DFT results

According to r2SCAN+rVV10, the etch step F2(g) → F (on the site's neighbour Ge) + F (on the site's own Ge), with the surface's Ge-Ge (the named bond) parted (the first reaction of F2 near the Ge-Ge chain bond of (*Ge)(*GeH)2GeF) on (110) surface of germanium with every outermost atom terminated by a single hydrogen atom (1.36 nm² cell) (remark: this method missed its lab check on barriers; another bond may react more easily; no saddle was found) has an Ea from the start of the path of 0.00 eV.